First-principles data

Fe4CoAl5 (P4/mmm) by WC (remark: doubtful: it includes the strain energy of another functional's geometry) => formation energy -0.40 eV per atom
CsCdN₃O₆ (R3, #146) by DFT-LDA (remark: doubtful) => hole mass (harmonic mean over directions) 1.403 m_e
TiGeSeTe3 (Cmc21), on the lattice of ZrGeSeTe3 by HSE06+D3(BJ) => calculated smallest direct gap 1.008 eV
Sn₄N (Cmce, #64) by GAM => density of states within about 0.2 eV of the Fermi level 0.405 states/eV per atom
CaCu₂Sn₂ (P4/nmm, #129) by r2SCAN meta-GGA => density of states within about 0.2 eV of the Fermi level 0.380 states/eV per atom, energy relative to the C2/m structure 32.94 meV/atom
LaFeSi (P4/nmm, #129), +1.5% biaxial strain in the (100) plane by HSE06 hybrid DFT => density of states within about 0.2 eV of the Fermi level 0.747 states/eV per atom, energy relative to the unstrained cell 3.158 meV/atom, mean in-plane stress, positive in tension 1.637 GPa
Pd8Ni3Pt (P1), -0.8% uniaxial strain along [100] by r2SCAN meta-GGA => volume 14.2 Å³ per atom
Mg2Zn5STe6 (Cm) by HSE06 hybrid DFT => volume 28.7 Å³ per atom